Simulation summary

Calculations on an O atom (bonded to 1 Ga and 3 Zn; 3.15 Å from the defect) at interstitial H (charge -1; as a hydroxyl; nearest metals Ga at 2.5 Å, In at 2.8 Å, Zn at 2.8 Å, Zn at 3.2 Å and Ga at 3.3 Å) in amorphous InGaZnO_x (In/Ga/Zn molar ratio 3/1/2) with DFT (r2SCAN) (remark: not checked against measurements; a learned potential made the glass; it may ionize in a larger cell; metals trap two of the electrons, and in HSE06 such forms are almost never as stable as charge +1; without the cell's charged background, about 0.2 eV higher per unit of positive charge; with the core hole its sign may differ) yield an initial-state O 1s binding-energy shift (relative to its element's mean in the defect-free film) of 0.53 eV and an initial-state O 1s binding-energy shift (relative to the same atom without the defect) of 0.00 eV.

With DFT (r2SCAN), we obtain for an O atom (bonded to 1 In and 2 Ga; 2.76 Å from the defect) at an O vacancy holding one H (charge +1; as H on metal; the missing O was bonded to 1 In, 1 Ga and 2 Zn; nearest metals Ga at 1.9 Å, Zn at 2.3 Å, Zn at 2.4 Å, In at 2.5 Å and Zn at 3.2 Å) in amorphous-phase InGaZnO₄ (remark: not checked against measurements; a learned potential made the glass; without the cell's charged background, about 0.2 eV higher per unit of positive charge; with the core hole its sign may differ) an initial-state O 1s binding-energy shift (relative to its element's mean in the defect-free film) of 0.37 eV and an initial-state O 1s binding-energy shift (relative to the same atom without the defect) of -0.09 eV.

Calculations on an O atom (bonded to 3 In and 1 Zn; 3.55 Å from the defect) at interstitial H (charge -1; as a hydroxyl; nearest metals In at 2.4 Å, Zn at 2.5 Å, In at 2.5 Å, In at 2.8 Å and In at 2.9 Å) in amorphous InGaZnO_x (In/Ga/Zn molar ratio 4/1/1) with DFT (r2SCAN) (remark: not checked against measurements; a learned potential made the glass; metals trap two of the electrons, and in HSE06 such forms are almost never as stable as charge +1; includes a lasting rearrangement of the glass; without the cell's charged background, about 0.2 eV higher per unit of positive charge; with the core hole its sign may differ) yield an initial-state O 1s binding-energy shift (relative to its element's mean in the defect-free film) of 0.31 eV and an initial-state O 1s binding-energy shift (relative to the same atom without the defect) of -0.25 eV.

Calculations on an O atom (bonded to 2 In and 1 Ga; 3.88 Å from the defect) at interstitial H (charge -1; as a hydroxyl; nearest metals In at 2.6 Å, In at 2.7 Å, In at 2.8 Å, In at 2.9 Å and In at 3.1 Å) in amorphous In-Ga oxide (In:Ga = 3:1) with DFT (r2SCAN) (remark: not checked against measurements; a learned potential made the glass; it may ionize in a larger cell; metals trap two of the electrons, and in HSE06 such forms are almost never as stable as charge +1; without the cell's charged background, about 0.2 eV higher per unit of positive charge; with the core hole its sign may differ) yield an initial-state O 1s binding-energy shift (relative to its element's mean in the defect-free film) of -0.39 eV and an initial-state O 1s binding-energy shift (relative to the same atom without the defect) of 0.09 eV.

With DFT (r2SCAN), we obtain for an O atom (bonded to 1 In and 3 Zn; 3.61 Å from the defect) at an O vacancy (charge 0; the missing O was bonded to 4 In; nearest metals In at 1.9 Å, In at 2.1 Å, In at 2.2 Å, In at 2.4 Å and Zn at 3.5 Å) in amorphous In-Zn oxide (In:Zn = 1:1) (remark: not checked against measurements; a learned potential made the glass; it may ionize in a larger cell; with the core hole its sign may differ) an initial-state O 1s binding-energy shift (relative to its element's mean in the defect-free film) of -0.19 eV and an initial-state O 1s binding-energy shift (relative to the same atom without the defect) of -0.19 eV.

With DFT (r2SCAN), we obtain for an O atom (bonded to 3 Ga and 1 Zn; 3.07 Å from the defect) at interstitial H (charge -1; as a hydroxyl; nearest metals Ga at 2.4 Å, Zn at 2.5 Å, Zn at 2.5 Å, Ga at 2.8 Å and In at 3.0 Å) in amorphous InGaZnO_x (In/Ga/Zn molar ratio 1/4/1) (remark: not checked against measurements; a learned potential made the glass; it may ionize in a larger cell; metals trap two of the electrons, and in HSE06 such forms are almost never as stable as charge +1; without the cell's charged background, about 0.2 eV higher per unit of positive charge; with the core hole its sign may differ) an initial-state O 1s binding-energy shift (relative to its element's mean in the defect-free film) of 0.34 eV and an initial-state O 1s binding-energy shift (relative to the same atom without the defect) of -0.06 eV.

Calculations on an O atom (bonded to 3 Ga; to 2 Ga without the defect; 3.02 Å from the defect) at an O vacancy holding one H (charge -1; as H on metal; the missing O was bonded to 3 Ga; nearest metals Ga at 1.7 Å, Ga at 1.9 Å, Ga at 2.3 Å, Ga at 3.4 Å and Ga at 3.6 Å) in amorphous-phase Ga₂O₃ with DFT (r2SCAN) (remark: not checked against measurements; a learned potential made the glass; metals trap two of the electrons, and in HSE06 such forms are almost never as stable as charge +1; without the cell's charged background, about 0.2 eV higher per unit of positive charge; with the core hole its sign may differ) yield an initial-state O 1s binding-energy shift (relative to its element's mean in the defect-free film) of -0.14 eV and an initial-state O 1s binding-energy shift (relative to the same atom without the defect) of 0.38 eV.

Calculations on an O atom (bonded to 2 In, 1 Ga and 1 Zn; to 2 In and 1 Ga without the defect; 3.83 Å from the defect) at interstitial H (charge +1; as a hydroxyl; nearest metals Zn at 2.3 Å, In at 2.4 Å, Ga at 2.5 Å, Zn at 2.7 Å and In at 3.0 Å) in amorphous In-Ga-Zn oxide (In:Ga:Zn = 4:2:3) with DFT (r2SCAN) (remark: not checked against measurements; a learned potential made the glass; includes a lasting rearrangement of the glass; without the cell's charged background, about 0.2 eV higher per unit of positive charge; with the core hole its sign may differ) yield an initial-state O 1s binding-energy shift (relative to its element's mean in the defect-free film) of 0.46 eV and an initial-state O 1s binding-energy shift (relative to the same atom without the defect) of 0.76 eV.

With DFT (r2SCAN), we obtain for an O atom (bonded to 2 In, 1 Ga and 1 Zn; 3.05 Å from the defect) at an O vacancy holding two H (charge 0; as two H on metals; the missing O was bonded to 3 In and 1 Ga; nearest metals Ga at 1.9 Å, In at 2.3 Å, In at 2.6 Å, In at 2.6 Å and Ga at 3.3 Å) in amorphous InGaZnO_x (In/Ga/Zn molar ratio 2/1/2) (remark: not checked against measurements; a learned potential made the glass; with the core hole its sign may differ) an initial-state O 1s binding-energy shift (relative to its element's mean in the defect-free film) of 0.53 eV and an initial-state O 1s binding-energy shift (relative to the same atom without the defect) of 0.12 eV.

Calculations on an O atom (bonded to 3 In and 1 Zn; 3.25 Å from the defect) at an O vacancy (charge +2; the missing O was bonded to 4 In and 1 Zn; nearest metals Zn at 2.2 Å, In at 2.5 Å, In at 2.6 Å, In at 2.7 Å and In at 2.8 Å) in amorphous In-Zn-O with In:Zn = 5:1 with DFT (r2SCAN) (remark: not checked against measurements; a learned potential made the glass; without the cell's charged background, about 0.2 eV higher per unit of positive charge; with the core hole its sign may differ) yield an initial-state O 1s binding-energy shift (relative to its element's mean in the defect-free film) of 0.20 eV and an initial-state O 1s binding-energy shift (relative to the same atom without the defect) of 0.34 eV.

With DFT (r2SCAN), we obtain for an O atom (bonded to 3 In and 1 Ga; 2.65 Å from the defect) at an O vacancy (charge 0; the missing O was bonded to 3 In; nearest metals In at 1.3 Å, In at 1.9 Å, In at 2.5 Å, In at 3.6 Å and In at 3.6 Å) in amorphous InGaZnO_x (In/Ga/Zn molar ratio 10/1/1) (remark: not checked against measurements; a learned potential made the glass; includes a lasting rearrangement of the glass; with the core hole its sign may differ) an initial-state O 1s binding-energy shift (relative to its element's mean in the defect-free film) of -0.03 eV and an initial-state O 1s binding-energy shift (relative to the same atom without the defect) of 0.15 eV.

With DFT (r2SCAN), we obtain for an O atom (bonded to 2 In, 1 Ga and 1 Zn; 3.87 Å from the defect) at interstitial H (charge +1; as a hydroxyl; nearest metals Zn at 2.3 Å, In at 2.6 Å, In at 2.7 Å, In at 2.7 Å and Zn at 3.0 Å) in amorphous InGaZnO_x (In/Ga/Zn molar ratio 5/1/3) (remark: not checked against measurements; a learned potential made the glass; without the cell's charged background, about 0.2 eV higher per unit of positive charge; with the core hole its sign may differ) an initial-state O 1s binding-energy shift (relative to its element's mean in the defect-free film) of 1.22 eV and an initial-state O 1s binding-energy shift (relative to the same atom without the defect) of 0.05 eV.

With DFT (r2SCAN), we obtain for an O atom (bonded to 2 Ga and 1 Zn; 2.52 Å from the defect) at interstitial H (charge -1; as H on metal; nearest metals Ga at 1.6 Å, Zn at 1.8 Å, Ga at 3.0 Å, Ga at 3.3 Å and Zn at 3.4 Å) in amorphous InGaZnO_x (In/Ga/Zn molar ratio 1/3/2) (remark: not checked against measurements; a learned potential made the glass; usually not the lowest form at this charge; without the cell's charged background, about 0.2 eV higher per unit of positive charge; with the core hole its sign may differ) an initial-state O 1s binding-energy shift (relative to its element's mean in the defect-free film) of -0.29 eV and an initial-state O 1s binding-energy shift (relative to the same atom without the defect) of -0.14 eV.

Calculations on an O atom (bonded to 1 In and 2 Zn; to 1 In and 3 Zn without the defect; 2.40 Å from the defect) at an O vacancy (charge 0; the missing O was bonded to 1 In, 1 Ga and 1 Zn; nearest metals Ga at 1.4 Å, Zn at 1.5 Å, In at 2.8 Å, Ga at 3.3 Å and Zn at 3.5 Å) in amorphous InGaZnO_x (In/Ga/Zn molar ratio 1/1/4) with DFT (r2SCAN) (remark: not checked against measurements; a learned potential made the glass; with the core hole its sign may differ) yield an initial-state O 1s binding-energy shift (relative to its element's mean in the defect-free film) of -0.62 eV and an initial-state O 1s binding-energy shift (relative to the same atom without the defect) of -0.41 eV.

With DFT (r2SCAN), we obtain for an O atom (bonded to 1 In, 1 Ga and 1 Zn; 3.31 Å from the defect) at an O vacancy holding one H (charge +1; as H on metal; the missing O was bonded to 1 Ga and 2 Zn; nearest metals Zn at 1.7 Å, Zn at 1.8 Å, Ga at 2.6 Å, Zn at 3.1 Å and Ga at 3.2 Å) in amorphous In-Ga-Zn oxide (In:Ga:Zn = 1:1:2) (remark: not checked against measurements; a learned potential made the glass; without the cell's charged background, about 0.2 eV higher per unit of positive charge; with the core hole its sign may differ) an initial-state O 1s binding-energy shift (relative to its element's mean in the defect-free film) of 0.12 eV and an initial-state O 1s binding-energy shift (relative to the same atom without the defect) of 0.17 eV.

Calculations on an O atom (bonded to 2 In and 2 Ga; to 1 In and 2 Ga without the defect; 2.35 Å from the defect) at interstitial H (charge -1; as H on metal; nearest metals Ga at 1.7 Å, In at 2.0 Å, Ga at 3.3 Å, In at 3.3 Å and In at 3.4 Å) in amorphous In-Ga-O with In:Ga = 1:1 with DFT (r2SCAN) (remark: not checked against measurements; a learned potential made the glass; usually not the lowest form at this charge; without the cell's charged background, about 0.2 eV higher per unit of positive charge; with the core hole its sign may differ) yield an initial-state O 1s binding-energy shift (relative to its element's mean in the defect-free film) of 0.11 eV and an initial-state O 1s binding-energy shift (relative to the same atom without the defect) of -0.38 eV.

Calculations on an O atom (bonded to 2 In and 2 Ga; 2.83 Å from the defect) at an O vacancy (charge 0; the missing O was bonded to 1 In and 2 Ga; nearest metals In at 1.5 Å, Ga at 1.8 Å, Ga at 2.5 Å, Ga at 3.4 Å and Ga at 3.7 Å) in amorphous In-Ga-O with In:Ga = 1:5 with DFT (r2SCAN) (remark: not checked against measurements; a learned potential made the glass; with the core hole its sign may differ) yield an initial-state O 1s binding-energy shift (relative to its element's mean in the defect-free film) of 0.24 eV and an initial-state O 1s binding-energy shift (relative to the same atom without the defect) of -0.10 eV.

Calculations on an O atom (bonded to 2 In and 1 Ga; 2.79 Å from the defect) at an O vacancy holding one H (charge +1; as H on metal; the missing O was bonded to 2 In, 1 Ga and 1 Zn; nearest metals In at 2.1 Å, Zn at 2.2 Å, In at 2.2 Å, Ga at 2.5 Å and Zn at 3.0 Å) in amorphous InGaZnO_x (In/Ga/Zn molar ratio 2/1/1) with DFT (r2SCAN) (remark: not checked against measurements; a learned potential made the glass; without the cell's charged background, about 0.2 eV higher per unit of positive charge; with the core hole its sign may differ) yield an initial-state O 1s binding-energy shift (relative to its element's mean in the defect-free film) of -0.56 eV and an initial-state O 1s binding-energy shift (relative to the same atom without the defect) of 0.22 eV.

With DFT (r2SCAN), we obtain for an O atom (bonded to 1 In, 1 Ga and 1 Zn; 3.63 Å from the defect) at an O vacancy (charge +2; the missing O was bonded to 1 In, 1 Ga and 1 Zn; nearest metals Ga at 2.3 Å, Zn at 2.4 Å, In at 2.5 Å, Ga at 2.7 Å and Zn at 3.2 Å) in amorphous InGaZnO_x (In/Ga/Zn molar ratio 1/3/6) (remark: not checked against measurements; a learned potential made the glass; without the cell's charged background, about 0.2 eV higher per unit of positive charge; with the core hole its sign may differ) an initial-state O 1s binding-energy shift (relative to its element's mean in the defect-free film) of -0.08 eV and an initial-state O 1s binding-energy shift (relative to the same atom without the defect) of 0.17 eV.

Calculations on an O atom (bonded to 4 In; 3.58 Å from the defect) at interstitial H (charge -1; as a hydroxyl; nearest metals In at 2.6 Å, In at 2.7 Å, In at 2.7 Å, In at 2.8 Å and In at 2.9 Å) in amorphous-phase In₂O₃ with DFT (r2SCAN) (remark: not checked against measurements; a learned potential made the glass; it may ionize in a larger cell; metals trap two of the electrons, and in HSE06 such forms are almost never as stable as charge +1; without the cell's charged background, about 0.2 eV higher per unit of positive charge; with the core hole its sign may differ) yield an initial-state O 1s binding-energy shift (relative to its element's mean in the defect-free film) of -0.34 eV and an initial-state O 1s binding-energy shift (relative to the same atom without the defect) of 0.13 eV.

Calculations on an O atom (bonded to 2 In and 2 Zn; to 2 In and 1 Zn without the defect; 3.91 Å from the defect) at interstitial H (charge +1; as a hydroxyl; nearest metals Zn at 2.4 Å, In at 2.7 Å, In at 2.7 Å, Zn at 2.8 Å and In at 2.9 Å) in amorphous In-Zn-O with In:Zn = 2:1 with DFT (r2SCAN) (remark: not checked against measurements; a learned potential made the glass; includes a lasting rearrangement of the glass; without the cell's charged background, about 0.2 eV higher per unit of positive charge; with the core hole its sign may differ) yield an initial-state O 1s binding-energy shift (relative to its element's mean in the defect-free film) of -0.17 eV and an initial-state O 1s binding-energy shift (relative to the same atom without the defect) of 0.28 eV.